TaNbP (Pnma); r2SCAN; V/N: 16 Å³ per atom
WNi4Ir (F-43m); r2SCAN; V/N: 12 Å³ per atom
AgScSeS (Cm); r2SCAN; V/N: 21 Å³ per atom
sodium copper indium selenide (NaCuIn2Se4) (I-4); r²SCAN+rVV10; V/N: 27 Å³ per atom
AsCl2K5S4 (Amm2); r²SCAN+rVV10; V/N: 31 Å³ per atom
Ba4PdI4 (C2/m); r²SCAN+rVV10; V/N: 45 Å³ per atom
zirconium niobium oxide (ZrNbO4) (Cmmm); r2SCAN; V/N: 12 Å³ per atom
Li4Pa3PuS8 (R-3m); r2SCAN; V/N: 21 Å³ per atom
Sc2Rh3Au3 intermetallic (Pmmm); r2SCAN; V/N: 16 Å³ per atom
copper indium zirconium telluride (CuInZrTe3) (Cmcm); r²SCAN+rVV10; V/N: 27 Å³ per atom
K8CaSe6 (I-42m); r²SCAN+rVV10; V/N: 30 Å³ per atom
La4CoZn intermetallic (F-43m); r2SCAN; V/N: 28 Å³ per atom